| Crystal | Space group | Functional | Result |
|---|---|---|---|
| Ba2Au3Ge | Pmm2 | DFT (PBEsol) | DOS within ~0.4 eV of EF 0.533 states/eV per atom; G_Hill 18.47 GPa; isotropic Young's modulus in the Voigt–Reuss–Hill (VRH) scheme 49.50 GPa; Hill-averaged Poisson ratio 0.340 |
| TiTa2AlC2 | P63/mmc | hybrid DFT (HSE06) | DOS within ~0.4 eV of EF 0.232 states/eV per atom |